Calculated properties

CF2 adsorbed on fluorinated β-Ga2O3(010), with 2.9 terminal F and 8.7 bridging F per nm², coverage 0.73 per nm², intact / r2SCAN+rVV10 (remark: the surface is metastable, as it has a lower form; a bond of the surface opens) / net Bader charge of the adsorbate 0.15 e / adsorbate-induced shift of the vacuum level -0.19 eV
trimethyl(pyrrolidino)silane adsorbed on α-cristobalite SiO2(101) with 4.9 single silanols per nm², coverage 0.61 per nm², intact / r2SCAN+rVV10 / net Bader charge of the adsorbate 0.13 e / adsorbate-induced shift of the vacuum level -0.56 eV
BuSH adsorbed on Co(0001), with a full layer of H in fcc hollows, intact molecule, surface coverage 1.19 nm^-2 / r2SCAN+rVV10 / net Bader charge of the adsorbate -0.01 e / adsorbate-induced work function change 0.04 eV / adsorbate spin magnetic moment from Hirshfeld partitioning (absolute value) 0.00 μB
cyclic surface species [C(C(CH)(CH3))CHCHC(CH3)CHCH] on Ru(0001) / rev-vdW-DF2 / net Bader charge of the adsorbate -0.73 e / ΔΦ_ads at an area of 1.59 nm² per adsorbate -0.90 eV / highest-frequency harmonic mode of the adsorbate 3079 cm⁻¹